First-principles data

According to r²SCAN+U, Ni5SnO4(BO3)2 in Pnma has a C44 of 50.8 GPa, a C55 of 115 GPa and a C66 of 67.0 GPa. At the r²SCAN+U level, CoW(PO4)2 in P2_1/m, #11 shows a C44 of 39.9 GPa, a C55 of 37.1 GPa, a C66 of 27.4 GPa, a C15 of 8.5 GPa, a C25 of 11.8 GPa and a C35 of 5.9 GPa. According to r2SCAN, K2Ce(PO4)2 in I4_1/amd, #141 has a C11 of 145 GPa, a C12 of 47.3 GPa, a C13 of 48.4 GPa, a C33 of 99.6 GPa, a C44 of 13.4 GPa and a C66 of 19.7 GPa. At the r2SCAN level, Fe6Ni2Pt in C2/m, #12 shows a C44 of 135 GPa, a C55 of 56.2 GPa, a C66 of 111 GPa, a C15 of 0.6 GPa, a C25 of 5.5 GPa and a C35 of -2.1 GPa. According to r2SCAN, Ca2AuZn in Amm2, #38 has a C11 of 71.0 GPa, a C12 of 35.2 GPa, a C13 of 35.4 GPa, a C22 of 51.1 GPa, a C23 of 32.5 GPa and a C33 of 66.3 GPa. At the r2SCAN level, La2AgGa10 in I4/mmm, #139 shows a C11 of 99.5 GPa, a C12 of 71.1 GPa, a C13 of 49.8 GPa, a C33 of 139 GPa, a C44 of 49.8 GPa and a C66 of 34.1 GPa. At the r2SCAN level, Cs2U2O7 in C2/m shows a C46 of -2.4 GPa. According to r2SCAN, Sr2Ir12Si7 in P-6, #174 has a C11 of 327 GPa, a C12 of 163 GPa, a C13 of 188 GPa, a C33 of 305 GPa and a C44 of 130 GPa. According to r2SCAN, Ca2Cu3Ga4Al in P-4m2, #115 has a C11 of 131 GPa, a C12 of 30.8 GPa, a C13 of 64.6 GPa, a C33 of 122 GPa, a C44 of 41.4 GPa and a C66 of 33.4 GPa. According to r2SCAN, Gd2HfO5 in C2/c, #15 has a C11 of 256 GPa, a C12 of 116 GPa, a C13 of 106 GPa, a C22 of 235 GPa, a C23 of 68.4 GPa and a C33 of 197 GPa. According to r²SCAN+rVV10, C16H20N8O8Zn in P-1, #2 has a C44 of 21.4 GPa, a C55 of 13.3 GPa, a C66 of 10.9 GPa, a C14 of 5.2 GPa, a C15 of -2.0 GPa and a C16 of 2.4 GPa. According to r2SCAN, MnGe2 in I4/mcm has a C11 of 199 GPa, a C12 of 27.3 GPa, a C13 of 35.8 GPa, a C33 of 198 GPa, a C44 of 46.9 GPa and a C66 of 81.4 GPa. At the r2SCAN level, Fe5NiRh2 in I4/mmm, #139 shows a C11 of 337 GPa, a C12 of 104 GPa, a C13 of 158 GPa, a C33 of 273 GPa, a C44 of 119 GPa and a C66 of 56.8 GPa. At the r2SCAN level, MnInZrS3 in Cmcm, #63 shows a C44 of 10.6 GPa, a C55 of 29.9 GPa and a C66 of 19.7 GPa. At the r2SCAN level, LaFeGa in C2/m, #12 shows a C46 of 7.0 GPa. According to r2SCAN, pyrochlore Sc2Si2O7 in Fd-3m has a C11 of 535 GPa, a C12 of 133 GPa and a C44 of 144 GPa. At the r2SCAN level, Pd3Tl2S2 in R-3m shows a C11 of 82.5 GPa, a C12 of 58.5 GPa, a C13 of 42.7 GPa, a C33 of 94.7 GPa, a C44 of 20.1 GPa and a C14 of -2.8 GPa. At the r2SCAN level, TiNi6Al6 in Immm, #71 shows a C44 of 66.4 GPa, a C55 of 101 GPa and a C66 of 72.7 GPa. According to r2SCAN, NbCo2Ir in Cmcm, #63 has a C11 of 363 GPa, a C12 of 172 GPa, a C13 of 111 GPa, a C22 of 411 GPa, a C23 of 106 GPa and a C33 of 420 GPa. According to r2SCAN, Ta5Al3B in P63/mcm has a C11 of 374 GPa, a C12 of 104 GPa, a C13 of 101 GPa, a C33 of 396 GPa and a C44 of 139 GPa. According to r2SCAN, Y4Ga5Ge2 in P2/m, #10 has a C11 of 115 GPa, a C12 of 59.7 GPa, a C13 of 47.9 GPa, a C22 of 131 GPa, a C23 of 49.1 GPa and a C33 of 140 GPa. According to r2SCAN, BaTiCuAs2 in I-4m2, #119 has a C11 of 117 GPa, a C12 of 34.0 GPa, a C13 of 41.0 GPa, a C33 of 92.0 GPa, a C44 of 29.0 GPa and a C66 of 40.3 GPa. At the r²SCAN+U level, PbFe3O(PO4)3 in P2_1/m, #11 shows a C44 of 36.6 GPa, a C55 of 32.8 GPa, a C66 of 49.6 GPa, a C15 of -18.3 GPa, a C25 of -6.6 GPa and a C35 of -1.1 GPa. At the r2SCAN level, Ca4InGa3 in Pmm2, #25 shows a C11 of 39.5 GPa, a C12 of 28.3 GPa, a C13 of 24.9 GPa, a C22 of 89.8 GPa, a C23 of 22.8 GPa and a C33 of 82.3 GPa. At the r2SCAN level, Zr6AlTe2 in P-62m shows a C11 of 181 GPa, a C12 of 100 GPa, a C13 of 74.2 GPa, a C33 of 166 GPa and a C44 of 57.1 GPa. At the r²SCAN+rVV10 level, C4H10N4Na2O7 in P-1, #2 shows a C44 of 20.0 GPa, a C55 of 7.5 GPa, a C66 of 8.7 GPa, a C14 of 3.1 GPa, a C15 of -1.5 GPa and a C16 of -1.1 GPa. At the r²SCAN+rVV10 level, C4H12O14P2Zn in P-1, #2 shows a C11 of 48.7 GPa, a C12 of 21.8 GPa, a C13 of 21.0 GPa, a C22 of 62.3 GPa, a C23 of 22.3 GPa and a C33 of 40.7 GPa. According to r2SCAN, Sr2ZnCoO2Se2 in P3m1, #156 has a C11 of 113 GPa, a C12 of 51.8 GPa, a C13 of 39.7 GPa, a C33 of 87.4 GPa, a C44 of 32.1 GPa and a C14 of -0.5 GPa. At the r²SCAN+U level, FeGe2O4 in Imma, #74 shows a C44 of 85.0 GPa, a C55 of 67.1 GPa and a C66 of 21.1 GPa. At the r2SCAN level, Sr2Pt4Ga3Si in P-4m2 (remark: elastically unstable) shows a C11 of 147 GPa, a C12 of 65.6 GPa, a C13 of 105 GPa, a C33 of 143 GPa, a C44 of 39.5 GPa and a C66 of -13.2 GPa. At the r²SCAN+rVV10 level, C10H12ClNO2 in P-1, #2 shows a C45 of -1.8 GPa, a C46 of 1.1 GPa and a C56 of 0.7 GPa. According to r²SCAN+U, Li2VO(P2O7) in P2_1/c, #14 has a C44 of 32.2 GPa, a C55 of 40.9 GPa, a C66 of 37.8 GPa, a C15 of 0.7 GPa, a C25 of -8.1 GPa and a C35 of -23.7 GPa.